DFT results

HfTi3 (space group Imm2), -1.2% uniaxial strain along [100] by DFT-PBEsol → lattice constant a 2.955 Å, lattice constant b 9.420 Å, lattice constant c 5.155 Å, density 7.455 g/cm³, mean distance to the nearest neighbour 2.891 Å, shortest distance from Ti to its first shell of neighbours 2.887 Å